First-principles data

rVV10 run on HfZrSe₂Te₂ in P2/m, 2D sheet, 1 layer finished: formation energy per atom = -0.93 eV per atom
PBE run on WHf₂ReSe₈ in Pmm2 (remark: doubtful: it includes the strain energy of another functional's geometry) finished: formation energy per atom = -0.73 eV per atom
PBE run on In₂GeSiO₇ in Cm (remark: doubtful: it includes the strain energy of another functional's geometry) finished: formation energy per atom = -1.88 eV per atom
vdW-DF-cx run on BST50 in Amm2 finished: formation energy per atom = -3.51 eV per atom